EuNi3 (space group R-3m) | r2SCAN | frequency of the lowest Γ-point optical mode (negative values denote imaginary frequencies): 61.59 cm⁻¹